Simulation summary

With DFT-HSE06, we obtain for CsLiLu2O4 (R-3m) an E_form of -2.78 eV per atom.